Formula	System	Functional	Remark	Result
gaseous Ir(CO)3	name: tricarbonyliridium	G0W0@ωB97X-D3(BJ)//ωB97X-D3(BJ)	not checked against measurements	binding energy of occupied level 1 (counted from the highest, with levels of like energy grouped) 7.8 eV; binding energy of occupied level 2 (counted from the highest, with levels of like energy grouped) 8.6 eV; binding energy of occupied level 3 (counted from the highest, with levels of like energy grouped) 9.4 eV; binding energy of occupied level 4 (counted from the highest, with levels of like energy grouped) 9.8 eV; binding energy of occupied level 5 (counted from the highest, with levels of like energy grouped) 10.5 eV; binding energy of occupied level 6 (counted from the highest, with levels of like energy grouped) 10.7 eV
gaseous LuBr3	name: lutetium tribromide	G0W0@ωB97X-D3(BJ)//ωB97X-D3(BJ)	not checked against measurements	binding energy of occupied level 1 (counted from the highest, with levels of like energy grouped) 10.7 eV; binding energy of occupied level 2 (counted from the highest, with levels of like energy grouped) 11.2 eV; binding energy of occupied level 3 (counted from the highest, with levels of like energy grouped) 11.8 eV; binding energy of occupied level 4 (counted from the highest, with levels of like energy grouped) 12.7 eV; binding energy of occupied level 5 (counted from the highest, with levels of like energy grouped) 17.7 eV; binding energy of occupied level 6 (counted from the highest, with levels of like energy grouped) 23.4 eV
gaseous PdCp	name: (cyclopentadienyl)palladium	G0W0@ωB97X-D3(BJ)//ωB97X-D3(BJ)	not checked against measurements; a structure keeps a stray imaginary mode	binding energy of occupied level 1 (counted from the highest, with levels of like energy grouped) 6.8 eV; binding energy of occupied level 2 (counted from the highest, with levels of like energy grouped) 7.1 eV; binding energy of occupied level 3 (counted from the highest, with levels of like energy grouped) 7.2 eV; binding energy of occupied level 4 (counted from the highest, with levels of like energy grouped) 8.7 eV; binding energy of occupied level 5 (counted from the highest, with levels of like energy grouped) 9.0 eV; binding energy of occupied level 6 (counted from the highest, with levels of like energy grouped) 9.2 eV
gaseous GeFI	name: fluoroiodogermylene	G0W0@ωB97X-D3(BJ)//ωB97X-D3(BJ)	-	binding energy of occupied level 1 (counted from the highest, with levels of like energy grouped) 9.9 eV; binding energy of occupied level 2 (counted from the highest, with levels of like energy grouped) 10.2 eV; binding energy of occupied level 3 (counted from the highest, with levels of like energy grouped) 10.2 eV; binding energy of occupied level 4 (counted from the highest, with levels of like energy grouped) 13.9 eV; binding energy of occupied level 5 (counted from the highest, with levels of like energy grouped) 14.9 eV; binding energy of occupied level 6 (counted from the highest, with levels of like energy grouped) 17.8 eV
gaseous RhH(PF3)3	name: hydridotris(trifluorophosphine)rhodium	G0W0@ωB97X-D3(BJ)//ωB97X-D3(BJ)	not checked against measurements	binding energy of occupied level 1 (counted from the highest, with levels of like energy grouped) 8.7 eV; binding energy of occupied level 2 (counted from the highest, with levels of like energy grouped) 9.7 eV; binding energy of occupied level 3 (counted from the highest, with levels of like energy grouped) 9.9 eV; binding energy of occupied level 4 (counted from the highest, with levels of like energy grouped) 10.7 eV; binding energy of occupied level 5 (counted from the highest, with levels of like energy grouped) 11.2 eV; binding energy of occupied level 6 (counted from the highest, with levels of like energy grouped) 12.7 eV
gaseous IrF2Cl	name: chlorodifluoroiridium	G0W0@ωB97X-D3(BJ)//ωB97X-D3(BJ)	not checked against measurements	binding energy of occupied level 1 (counted from the highest, with levels of like energy grouped) 10.2 eV; binding energy of occupied level 2 (counted from the highest, with levels of like energy grouped) 10.5 eV; binding energy of occupied level 3 (counted from the highest, with levels of like energy grouped) 10.9 eV; binding energy of occupied level 4 (counted from the highest, with levels of like energy grouped) 11.0 eV; binding energy of occupied level 5 (counted from the highest, with levels of like energy grouped) 11.2 eV; binding energy of occupied level 6 (counted from the highest, with levels of like energy grouped) 11.4 eV
gaseous SeBr2	name: selenium dibromide	G0W0@ωB97X-D3(BJ)//ωB97X-D3(BJ)	-	binding energy of occupied level 1 (counted from the highest, with levels of like energy grouped) 9.0 eV; binding energy of occupied level 2 (counted from the highest, with levels of like energy grouped) 10.9 eV; binding energy of occupied level 3 (counted from the highest, with levels of like energy grouped) 11.3 eV; binding energy of occupied level 4 (counted from the highest, with levels of like energy grouped) 12.6 eV; binding energy of occupied level 5 (counted from the highest, with levels of like energy grouped) 13.3 eV; binding energy of occupied level 6 (counted from the highest, with levels of like energy grouped) 14.1 eV
gaseous AgBr	name: silver monobromide	G0W0@ωB97X-D3(BJ)//ωB97X-D3(BJ)	not checked against measurements	binding energy of occupied level 1 (counted from the highest, with levels of like energy grouped) 9.4 eV; binding energy of occupied level 2 (counted from the highest, with levels of like energy grouped) 10.0 eV; binding energy of occupied level 3 (counted from the highest, with levels of like energy grouped) 13.4 eV; binding energy of occupied level 4 (counted from the highest, with levels of like energy grouped) 13.7 eV; binding energy of occupied level 5 (counted from the highest, with levels of like energy grouped) 22.3 eV
gaseous RuF(NH2)	name: amidofluororuthenium	G0W0@ωB97X-D3(BJ)//ωB97X-D3(BJ)	not checked against measurements	binding energy of occupied level 1 (counted from the highest, with levels of like energy grouped) 9.0 eV; binding energy of occupied level 2 (counted from the highest, with levels of like energy grouped) 9.3 eV; binding energy of occupied level 3 (counted from the highest, with levels of like energy grouped) 9.3 eV; binding energy of occupied level 4 (counted from the highest, with levels of like energy grouped) 9.8 eV; binding energy of occupied level 5 (counted from the highest, with levels of like energy grouped) 11.0 eV; binding energy of occupied level 6 (counted from the highest, with levels of like energy grouped) 11.3 eV
gaseous BCl2(StBu)	name: (tert-butanethiolato)dichloroborane	G0W0@ωB97X-D3(BJ)//ωB97X-D3(BJ)	-	binding energy of occupied level 1 (counted from the highest, with levels of like energy grouped) 9.8 eV; binding energy of occupied level 2 (counted from the highest, with levels of like energy grouped) 11.0 eV; binding energy of occupied level 3 (counted from the highest, with levels of like energy grouped) 11.5 eV; binding energy of occupied level 4 (counted from the highest, with levels of like energy grouped) 11.9 eV; binding energy of occupied level 5 (counted from the highest, with levels of like energy grouped) 12.6 eV; binding energy of occupied level 6 (counted from the highest, with levels of like energy grouped) 13.3 eV
gaseous BBr3(SMe2)	name: tribromo(dimethyl sulfide)boron	G0W0@ωB97X-D3(BJ)//ωB97X-D3(BJ)	-	binding energy of occupied level 1 (counted from the highest, with levels of like energy grouped) 9.6 eV; binding energy of occupied level 2 (counted from the highest, with levels of like energy grouped) 10.0 eV; binding energy of occupied level 3 (counted from the highest, with levels of like energy grouped) 10.2 eV; binding energy of occupied level 4 (counted from the highest, with levels of like energy grouped) 10.6 eV; binding energy of occupied level 5 (counted from the highest, with levels of like energy grouped) 11.7 eV; binding energy of occupied level 6 (counted from the highest, with levels of like energy grouped) 12.8 eV
gaseous Ga(O2CH)3	name: tris(formato)gallium	G0W0@ωB97X-D3(BJ)//ωB97X-D3(BJ)	-	binding energy of occupied level 1 (counted from the highest, with levels of like energy grouped) 11.8 eV